zinc-blende CdSe in F-43m, cubic, +3% biaxial strain in the (111) plane by DFT (LDA) → theoretical electronic band gap 0.25 eV; vs experiment: unstrained CdSe (sphalerite, F-43m): band gap = 1.7 eV (300 K, direct)
cubic PtNbHf2 in Fm-3m, cubic by DFT-HSE06 → theoretical electronic band gap 0.00 eV